Calculated properties

Calculations on one impact of a neutral 25 eV Ar atom on Si(100)-(2×1), with one Cl on each dimer atom, after 6.8 exchanges per nm² of Cl for F (incident along the normal, aimed at a point 0.1 Å from the highest Si atom, on a line that passes 0.59 Å from F 1.5 Å above the top and 0.10 Å from Si at the top, slab at 0 K, depths below the host's highest atom, negative above it) with r²SCAN molecular dynamics (remark: one trajectory, not a mean) yield a depth of the projectile (at 63.8 fs) of -1.10 Å, a depth of the projectile (at 104.9 fs) of -0.97 Å, a depth of the projectile (at 146.2 fs) of -1.37 Å, a depth of the projectile (at 215.2 fs) of -2.61 Å and a depth of the projectile (at 248.2 fs) of -3.25 Å.